formula, symmetry, system, functional, remark, result
VPt3, "Pm-3m, #221", "+3% [001] uniaxial strain, lateral dimensions fixed", MEAM (force field), -, "energy relative to the unstrained structure 13.41 meV per atom; uniaxial stress (+ tensile, − compressive) 9.626 GPa"
Na2HgSe2, "I4/mmm, #139", "biaxial ε∥ = +0.8%, (001) plane", r²SCAN, -, energy relative to the unstrained structure 0.599 meV per atom; mean in-plane normal stress in the tension-positive convention 0.396 GPa
rock-salt PbSe, -, "biaxial ε∥ = +1.2%, (110) plane", PET-OMAD-S (machine-learned potential), -, energy relative to the unstrained structure 2.005 meV per atom; mean in-plane normal stress in the tension-positive convention 0.925 GPa
Ti3C2N, "P-3m1, #164", [1-100] axis strained uniaxially by +2.4%, GFN1-xTB (tight binding), -, "energy relative to the unstrained structure 5.633 meV per atom; uniaxial stress (+ tensile, − compressive) 7.525 GPa"
Na3LiSr2O4, "Cm, #8", "biaxial ε∥ = -1%, (100) plane", r²SCAN, -, energy relative to the unstrained structure 1.230 meV per atom; mean in-plane normal stress in the tension-positive convention -1.374 GPa
Mg2Zn3STe4, "R3m, #160", "+1.5% biaxial strain in (11-20), no Poisson relaxation", MACE-MPA-0+D3(BJ) (machine-learned potential), -, energy relative to the unstrained structure 4.435 meV per atom; mean in-plane normal stress in the tension-positive convention 1.627 GPa
InN, "F-43m, #216", "biaxial ε∥ = -1.2%, (001) plane", vdW-DF3-opt1, -, energy relative to the unstrained structure 2.004 meV per atom; mean in-plane normal stress in the tension-positive convention -1.621 GPa
stannite Cu2ZnGeTe4, -, "-4.5% [110] uniaxial strain, lateral dimensions fixed", GGA-PBEsol, -, "energy relative to the unstrained structure 16.62 meV per atom; uniaxial stress (+ tensile, − compressive) -4.618 GPa"
Al8P4As3Sb, "P3m1, #156", [11-20] axis strained uniaxially by -2.25%, GFN1-xTB (tight binding), -, "energy relative to the unstrained structure 2.820 meV per atom; uniaxial stress (+ tensile, − compressive) -1.980 GPa"
Y2PdAg, P4/mmm, -2% biaxial strain in the (110) plane, GGA-PBEsol, -, energy relative to the unstrained structure 7.093 meV per atom; mean in-plane normal stress in the tension-positive convention -2.650 GPa
In4GaAs3Sb2, "R3m, #160", "+1.5% biaxial strain in (11-20), no Poisson relaxation", optB88-vdW, -, energy relative to the unstrained structure 4.428 meV per atom; mean in-plane normal stress in the tension-positive convention 1.422 GPa
MgSn4Se5, R-3m, -0.5% biaxial strain in the (0001) plane, PET-OMat-S (machine-learned potential), -, energy relative to the unstrained structure 0.240 meV per atom; mean in-plane normal stress in the tension-positive convention -0.292 GPa
Te, "P3_121, #152", [0001] axis strained uniaxially by -0.5%, PBEsol+D3(BJ), doubtful: it relaxed to a cell whose proportions differ from the given one's by over 8%, "energy relative to the unstrained structure 0.134 meV per atom; uniaxial stress (+ tensile, − compressive) -0.278 GPa"
YScIn2N4, "P4/mmm, #123", "biaxial ε∥ = +2.4%, (001) plane", GGA-PBEsol, -, energy relative to the unstrained structure 13.87 meV per atom; mean in-plane normal stress in the tension-positive convention 6.848 GPa
In5PAs4, I-4m2, +2.4% biaxial strain in the (001) plane, DFT-LDA, -, energy relative to the unstrained structure 7.390 meV per atom; mean in-plane normal stress in the tension-positive convention 1.788 GPa
SC16 GaAs, -, "+2.25% biaxial strain in (111), no Poisson relaxation", GGA-PBEsol, -, energy relative to the unstrained structure 10.07 meV per atom; mean in-plane normal stress in the tension-positive convention 3.294 GPa
zinc-blende AlP, "F-43m, #216", "biaxial ε∥ = +1.5%, (111) plane", WC, -, energy relative to the unstrained structure 5.238 meV per atom; mean in-plane normal stress in the tension-positive convention 2.671 GPa
YAlF6, "Fm-3m, #225", "+3% biaxial strain in (001), no Poisson relaxation", mBEEF, -, energy relative to the unstrained structure 21.14 meV per atom; mean in-plane normal stress in the tension-positive convention 6.966 GPa
B2NP, "P-4m2, #115", [001] axis strained uniaxially by -1%, GFN1-xTB (tight binding), -, "energy relative to the unstrained structure 1.080 meV per atom; uniaxial stress (+ tensile, − compressive) -3.883 GPa"
CdI2-type SiS2, -, [11-20] axis strained uniaxially by -0.5%, PET-OMat-S+D3(BJ) (machine-learned potential), -, "energy relative to the unstrained structure 0.252 meV per atom; uniaxial stress (+ tensile, − compressive) -0.895 GPa"
ZrTe, "P4/nmm, #129", "biaxial ε∥ = +1.2%, (001) plane", optB88-vdW, -, energy relative to the unstrained structure 4.459 meV per atom; mean in-plane normal stress in the tension-positive convention 2.176 GPa
MgAl2SnO6, "R3, #146", "+1.5% biaxial strain in (0001), no Poisson relaxation", r²SCAN, -, energy relative to the unstrained structure 7.220 meV per atom; mean in-plane normal stress in the tension-positive convention 7.694 GPa
BiSbV2O8, "P2, #3", "biaxial ε∥ = +4.5%, (100) plane", GGA-PBEsol, -, energy relative to the unstrained structure 9.031 meV per atom; mean in-plane normal stress in the tension-positive convention 1.694 GPa
VGaF6, R-3, +0.75% biaxial strain in the (0001) plane, SevenNet-l3i5 (machine-learned potential), -, energy relative to the unstrained structure 0.189 meV per atom; mean in-plane normal stress in the tension-positive convention 0.310 GPa